Computed values

1. MnSbSe2Cl (space group C2/m): r2SCAN+rVV10 average Bader volume per Mn atom 12.1 Å3, average Bader volume per Sb atom 24.1 Å3, average Bader volume per Se atom 28.2 Å3, average Bader volume per Cl atom 30.4 Å3